DFT results

crystal & space group & case & functional & result \\
\hline
orthorhombic B₄N₃As & Pmm2 & +0.5% biaxial strain in the (100) plane & PBE+D4 & D(E) averaged from about 0.2 eV below to about 0.2 eV above EF 0.050 states/eV per atom \\
orthorhombic ordered Hf₀.₇₅Ti₀.₂₅O₂ & Immm & +1.5% biaxial strain in the (001) plane & PBEsol & harmonic mean of the directional hole effective masses 1.961 m_e; mean in-plane stress (negative in compression) 8.498 GPa \\
BiTeCl & - & sheet & PBEsol & lowest optical-branch frequency at the BZ center (negative for an imaginary mode) 97.05 cm⁻¹ \\
InGaAlAs3 & Imm2 & - & HSE06@PBE & calculated smallest direct gap 0.954 eV \\